- GaLiK₂F₆ in Fm3̄m: HSE06 electron effective mass 0.63 m0
- BaCaMnO4 in Fmm2: r2SCAN (remark: doubtful) electron effective mass 0.40 m0
- Cs2AuI3Br2 in P-1: PBEsol (remark: doubtful: the gap is so narrow that the bands may be inverted) electron effective mass 0.07 m0
- C26H16O2 in P21/c, +3% biaxial strain in the (010) plane: rVV10 electron effective mass 1.99 m0
- C₁₀H₁₄O₄Pt in P1̄, at 4 GPa: r2SCAN+D3(BJ) electron effective mass 2.02 m0
- Tl₂SrBaI₆ in R3, +4.5% uniaxial strain along [0001]: r2SCAN electron effective mass 1.04 m0
- BaSrPb4O6 in Amm2: rSCAN electron effective mass 0.39 m0
- AlGa₄PN₆ in R3, on the lattice of Ga4AlBN6: r2SCAN+rVV10 electron effective mass 0.80 m0
- Mg2HfZrN4 in P2/m, -2% biaxial strain in the (001) plane: PBEsol (remark: doubtful) electron effective mass 0.32 m0
- Bi₂Ge₂O₇ in Fd3̄m, +1.2% uniaxial strain along [001]: HSE06 electron effective mass 0.54 m0
- GeClBr in C2/m, at 4 GPa: LDA electron effective mass 0.39 m0
- K₆O₂ClBr in Cmmm: r2SCAN electron effective mass 0.41 m0
- AlGaSb₂ in P3m1: HISS electron effective mass 0.12 m0
- zirconium(IV) molybdate in P3̄m1, +2% uniaxial strain along [11-20], other dimensions held: r2SCAN+rVV10 electron effective mass 0.86 m0
- HCl in Pnma, at 1.5 GPa: rev-vdW-DF2 (remark: doubtful: the result may have an error that comes from the set-up or the analysis) electron effective mass 0.54 m0
- PtHfS₃Te in P3m1: MN15-L electron effective mass 0.67 m0